Calculated properties

Task: estimate the ωB97M-V/SMD//B3LYP-D4 result for the aqueous reaction HCl + [Si(OH)3(OGa(OH)3)]⁻ → Si(OH)4 + [GaCl(OH)3]⁻ (un-ionized molecules at 1 M in pure water, without explicit solvation) (remark: checked against only a few measurements).
Answer: change in Gibbs energy on reaction at 25 °C -58.6 kJ/mol and reaction energy (electronic, no ZPE or thermal corrections) -48.5 kJ/mol

Task: estimate the ωB97M-V/C-PCM//B3LYP-D4 result for the conversion of NH₃ + Zr(OH)₃(OZr(OH)₃) to Zr(OH)₃(NH₂) + Zr(OH)₄ in water (un-ionized molecules at 1 M in pure water, without explicit solvation) (remark: checked against only a few measurements).
Answer: change in Gibbs energy on reaction at 25 °C 80.0 kJ/mol

Task: estimate the DLPNO-CCSD(T)/CBS//B3LYP-D4 plus ωB97M-V/SMD solvation result for the conversion of CH₃C(O)OOH and SiH(OH)(GeH₃)₂ to CH₃COOH and SiH(OH)(GeH₃)(OGeH₃) in an aqueous medium (un-ionized molecules at 1 M in pure water, without explicit solvation) (remark: checked against only a few measurements).
Answer: change in Gibbs energy on reaction at 25 °C -462.4 kJ/mol

Q: What does LC-ωPBE-D3(BJ)/SMD//B3LYP-D4 give for the aqueous reaction HCl + Hf(OH)3(OHf(OH)3) → HfCl(OH)3 + Hf(OH)4 (undissociated molecules at 1 mol/L in pure water, no explicit solvent) (remark: checked against only a few measurements)?
A: The change in Gibbs energy on reaction at 25 °C is -36.1 kJ/mol.